Formula  Case  Theory  Remark  Result
amorphous InZnO_x (In/Zn = 1/5)  Zn atom (neighbours O at 2.00, 2.02 and 2.08 Å; H at 1.67 Å; nearest metal Zn at 2.58 Å; 1.67 Å from the defect) at an O vacancy holding one H (charge -1; as H on metal; the missing O was bonded to 4 Zn; nearest metals Zn at 1.7 Å, Zn at 1.8 Å, Zn at 1.9 Å, Zn at 2.1 Å and Zn at 3.2 Å)  r2SCAN ΔSCF  not checked against measurements; a learned potential made the glass; it may ionize in a larger cell; metals trap two of the electrons, and in HSE06 such forms are almost never as stable as charge +1; without the cell's charged background, about 0.2 eV higher per unit of positive charge  core-level Zn 2p binding-energy shift (relative to its element's mean in the defect-free film) -0.06 eV
amorphous GaZnO_x (Ga/Zn = 1/2)  Zn atom (with a share of the trapped electrons; neighbours O at 1.93, 1.98 and 2.08 Å; nearest metal Zn at 2.43 Å; 1.8 Å from the defect) at an O vacancy (charge 0; the missing O was bonded to 1 Ga and 3 Zn; nearest metals Zn at 1.4 Å, Zn at 1.8 Å, Zn at 1.8 Å, Ga at 3.2 Å and Zn at 3.2 Å)  r2SCAN ΔSCF  not checked against measurements; a learned potential made the glass; includes a lasting rearrangement of the glass  core-level Zn 2p binding-energy shift (relative to its element's mean in the defect-free film) -0.07 eV
amorphous 1:4:1 indium-gallium-zinc oxide  metal with a share of the trapped electrons at an O vacancy (charge 0)  r2SCAN ΔSCF  not checked against measurements; a learned potential made the glass; some sites include a lasting rearrangement of the glass  core-level Zn 2p binding-energy shift (relative to its element's mean in the defect-free film, mean over 4 sites where that is Zn) 0.18 eV; core-level Zn 2p binding-energy shift (relative to its element's mean in the defect-free film, lowest of 4 sites where that is Zn) -0.35 eV; core-level Zn 2p binding-energy shift (relative to its element's mean in the defect-free film, highest of 4 sites where that is Zn) 0.50 eV; scatter (1σ) of the core-level Zn 2p binding-energy shift (over 4 sites where that is Zn) 0.40 eV
amorphous In-Zn oxide (In:Zn = 1:3)  Zn atom (neighbours O at 1.87, 1.92, 2.03 and 2.48 Å; nearest metal In at 2.77 Å; 2.54 Å from the defect) at an O vacancy (charge +2; the missing O was bonded to 4 Zn; nearest metals Zn at 2.2 Å, Zn at 2.4 Å, Zn at 2.5 Å, Zn at 2.8 Å and Zn at 3.5 Å)  HSE06 ΔSCF on r2SCAN geometries  not checked against measurements; a learned potential made the glass; without the cell's charged background, about 0.2 eV higher per unit of positive charge  core-level Zn 2p binding-energy shift (relative to its element's mean in the defect-free film) 0.87 eV
amorphous Ga-Zn oxide (Ga:Zn = 1:5)  Zn atom (neighbours O at 1.87, 1.93 and 1.96 Å; nearest metal Zn at 2.72 Å; 2.69 Å from the defect) at an O vacancy (charge +2; the missing O was bonded to 4 Zn; nearest metals Zn at 2.1 Å, Zn at 2.6 Å, Zn at 2.7 Å, Zn at 2.8 Å and Zn at 3.4 Å)  LAK ΔSCF on r2SCAN geometries  not checked against measurements; a learned potential made the glass; without the cell's charged background, about 0.2 eV higher per unit of positive charge  core-level Zn 2p binding-energy shift (relative to its element's mean in the defect-free film) 0.85 eV
a-InGaZnO₄ model prepared by cooling at 3 K/ps  metal atom (of those within 4 Å) whose 1s level changes most at interstitial H (charge +1)  HSE06 ΔSCF on r2SCAN geometries  not checked against measurements; a learned potential made the glass; without the cell's charged background, about 0.2 eV higher per unit of positive charge; most sites include a lasting rearrangement of the glass  core-level Zn 2p binding-energy shift (relative to its element's mean in the defect-free film, mean over 7 sites where that is Zn) 0.22 eV; core-level Zn 2p binding-energy shift (relative to its element's mean in the defect-free film, lowest of 7 sites where that is Zn) -0.21 eV; core-level Zn 2p binding-energy shift (relative to its element's mean in the defect-free film, highest of 7 sites where that is Zn) 0.73 eV